DFT results

amorphous InGaZnO4 surface carrying 6.9 × 10¹⁴ OH/cm², band of the bend of OH bonded to Ga (the higher in wavenumber of 2 such; one mode per cell) at the reacting site before the step O-H* + MoO2Cl2 → O-MoO2Cl* + HCl, 1.2 nm² per periodic cell / r2SCAN+rVV10 (remark: not checked against measurements; one small patch, and a learned potential made the glass) / I_IR per cell (E ⊥ surface): 19 km/mol
bare, unpassivated (001) surface of the monoclinic polymorph of HfO2, C atom (in CHO2; bonded to H and 2 O) of reacted HCOOH (split into CHO2 (on Hf) and H (on O)), θ = 0.95 nm⁻² / r2SCAN on r2SCAN+rVV10 geometries (remark: the surface is metastable, as it has a lower form; other products may be lower) / ground-state Bader charge of C: 1.69 e